{"formula": "SnSe", "sg": "Fmm2, orthorhombic", "case": "pressurized to 2 GPa", "xc": "r2SCAN+rVV10", "lowest optical phonon at the zone centre (negative if imaginary) [cm⁻¹]": 36.02}
{"formula": "Ga4P3N", "sg": "Pm-3m", "xc": "MACE-MPA-0 (machine-learned potential)", "remark": "doubtful: the cell and its end members may not have kept one structure", "energy of mixing from GaN and GaP in the Fm-3m structure [meV/atom]": 202.8}
{"formula": "Hf3SnO8", "sg": "P-43m, cubic", "xc": "DFT (r2SCAN)", "formation energy [eV per atom]": -3.3}
{"formula": "SnBi2Se2Te2", "sg": "R3m, rhombohedral", "case": "+1.6% isotropic strain within the (0001) plane", "xc": "vdW-DF-cx", "computed band gap [eV]": 0.0}